Computed values

Formula & Symmetry & System & Method & Remark & Isotropic ⁶⁹Ga hyperfine coupling a [MHz] & Axial ⁶⁹Ga hyperfine coupling b (A∥ = a + 2b) [MHz] \\
\hline
wurtzite GaN & P63mc & As on N's site next to Li on Ga's site, charge +1, spin 1/2, about C1 symmetry, nucleus: Ga with 4 N at 1.90 to 1.97 Å, 3.22 Å from the atom with the most spin & HSE06 & a lower, rearranged state exists; the isotropic part lacks core polarization & -23.5 & -0.56 \\